crystal  theory  remark  ΔE of dissociation at 0 K [eV]
dissociation of AsH2⁻ into AsH⁻ and H in the gas phase  ωB97M-V//ωB97X-D3(BJ)  not checked against measurements  3.08